First-principles data

B2 Nd1 Os2 (Fddd) by r2SCAN => Nd 5d contribution to N(EF) in states per eV per Nd atom 0.21, Os 5d contribution to N(EF) in states per eV per Os atom 0.57, B 2p contribution to N(EF) in states per eV per B atom 0.11